Calculated properties

the fourth transition state in the aqueous cleavage of the Si-P bond of SiH2(OH)-PH2 (a cluster model of phosphorus-doped silicon) by HF with H3O⁺, 3 further explicit waters, etchant at 1 mol/L, its parts already together, associative path; at this point: Si-P breaks, Si-O breaks and H transfer; B3LYP-D4/C-PCM; Si-P distance (bond to the leaving group): 2.568 Å; magnitude of the imaginary frequency: 91 cm-1